First-principles data

Compound  Case  Theory  Remark  Harmonic wavenumber of the guest with the glass held still (highest mode) [cm-1]  Harmonic wavenumber of the guest with the glass held still (2nd highest mode) [cm-1]  Harmonic wavenumber of the guest with the glass held still (3rd highest mode) [cm-1]  Harmonic wavenumber of the guest with the glass held still (4th highest mode) [cm-1]  Harmonic wavenumber of the guest with the glass held still (5th highest mode) [cm-1]  Harmonic wavenumber of the guest with the glass held still (6th highest mode) [cm-1]
amorphous SiO2 of low density  one CH4 molecule, at one cell's bottleneck, in a ring of 10 Si and 10 O atoms, centred 2.79 Å from the nearest atom of the undisturbed glass, closest contact H to O 2.42 Å, at the transition state  r2SCAN+rVV10  the glass is a bond-switching model  3200  3160  3130  3030  1550  1540